First-principles data

rhombohedral CaSiO₃ in R-3, rhombohedral | r2SCAN | density: 2.91 g/cm³ | energy above competing phases: 61 meV/atom | cohesive energy: 6.27 eV/atom [expt.: CaSiO3 (phase not stated): density 2.92 g/cm³ (given as specific gravity)]
monoclinic Pb₂ZrO₅ in P2₁/c, monoclinic | r2SCAN+rVV10 | density: 8.19 g/cm³ | energy above competing phases: 65 meV/atom
hexagonal FeScO₃ in P6₃cm, hexagonal | r2SCAN+U | density: 4.44 g/cm³
orthorhombic Mn₂CrSbS₆ in I2₁2₁2₁, orthorhombic | r2SCAN+rVV10 | density: 3.87 g/cm³ | cohesive energy: 3.95 eV/atom | states at Fermi level: 0.193 per eV per atom
rhombohedral Au₂Ir₂Te₅ in R-3m, rhombohedral | r2SCAN+rVV10 | density: 11.21 g/cm³ | energy above competing phases: 150 meV/atom | cohesive energy: 4.03 eV/atom | states at Fermi level: 0.47 per eV per atom
orthorhombic TiIrF₅ in Amm2, orthorhombic | r2SCAN+U | density: 6.13 g/cm³ | energy above competing phases: 117 meV/atom | states at Fermi level: 0.23 per eV per atom
trigonal AgBi₃ in P-3m1, trigonal | r2SCAN+rVV10 | density: 9.91 g/cm³ | energy above competing phases: 25 meV/atom | cohesive energy: 2.68 eV/atom | states at Fermi level: 0.14 per eV per atom
ZnHfN in P1 | r2SCAN | density: 10.97 g/cm³ | energy above competing phases: 51 meV/atom | cohesive energy: 5.44 eV/atom | states at Fermi level: 0.15 per eV per atom
monoclinic ScSiBi₄ in C2/m, monoclinic | r2SCAN+rVV10 | density: 8.32 g/cm³ | energy above competing phases: 120 meV/atom | cohesive energy: 3.38 eV/atom | states at Fermi level: 0.40 per eV per atom
orthorhombic Ge₂Te in Pmmn, orthorhombic | r2SCAN+rVV10 | density: 5.63 g/cm³ | energy above competing phases: 118 meV/atom | cohesive energy: 3.47 eV/atom | states at Fermi level: 0.12 per eV per atom
rhombohedral VPt₂Al₃ in R-3m, rhombohedral | r2SCAN | density: 9.43 g/cm³ | energy above competing phases: 17 meV/atom | cohesive energy: 5.38 eV/atom | states at Fermi level: 0.31 per eV per atom
LaTe2 in P4/nmm, no spin | r2SCAN+rVV10 | density: 6.85 g/cm³ | cohesive energy: 4.72 eV/atom | states at Fermi level: 0.19 per eV per atom [expt.: LaTe2 (Fe2As structure, P4/nmm): density 6.82 g/cm³]
Cu2RuO5 in C2/c | r2SCAN | density: 6.21 g/cm³ | energy above competing phases: 76 meV/atom | cohesive energy: 4.32 eV/atom | states at Fermi level: 0.40 per eV per atom
triclinic CuAu₂GeP₂ in P-1, triclinic | r2SCAN+rVV10 | density: 9.16 g/cm³ | energy above competing phases: 45 meV/atom | cohesive energy: 3.91 eV/atom | states at Fermi level: 0.21 per eV per atom
trigonal Mg₂MnSnO₆ in P-31c, trigonal | r2SCAN+U+rVV10 | density: 5.03 g/cm³ | energy above competing phases: 8 meV/atom
orthorhombic Hf₂Ni₅N in Pmmm, orthorhombic | r2SCAN | density: 11.20 g/cm³ | energy above competing phases: 237 meV/atom | cohesive energy: 5.60 eV/atom | states at Fermi level: 0.67 per eV per atom
triclinic Ca₂Ag₂SiO₅ in P-1, triclinic | r2SCAN | density: 3.90 g/cm³ | energy above competing phases: 108 meV/atom | cohesive energy: 5.14 eV/atom
YCrS3 in Pnma | r2SCAN+rVV10 | density: 4.18 g/cm³ | energy above competing phases: 15 meV/atom | cohesive energy: 5.20 eV/atom
rhombohedral CoGaGe₂ in R-3m, rhombohedral | r2SCAN | density: 6.42 g/cm³ | energy above competing phases: 121 meV/atom | cohesive energy: 3.81 eV/atom | states at Fermi level: 0.37 per eV per atom
hexagonal Mo₃GaC₂ in P-6m2, hexagonal | r2SCAN | density: 8.71 g/cm³ | energy above competing phases: 45 meV/atom | cohesive energy: 5.95 eV/atom | states at Fermi level: 0.38 per eV per atom
tetragonal MnFeSe₂ in I-42d, tetragonal | r2SCAN | density: 4.72 g/cm³ | energy above competing phases: 62 meV/atom | cohesive energy: 3.85 eV/atom
tetragonal RuWO₄ in P-42₁m, tetragonal | r2SCAN | density: 8.77 g/cm³ | cohesive energy: 6.03 eV/atom
monoclinic Rb₇K₂Pt₂C₄I₅ in P2₁/m, monoclinic | r2SCAN+rVV10 | density: 3.93 g/cm³ | energy above competing phases: 18 meV/atom | cohesive energy: 3.80 eV/atom
triclinic Co₃Mn₄SiO₁₃(OH)₃ in P1, triclinic | r2SCAN+rVV10 | density: 5.30 g/cm³ | energy above competing phases: 45 meV/atom | cohesive energy: 4.98 eV/atom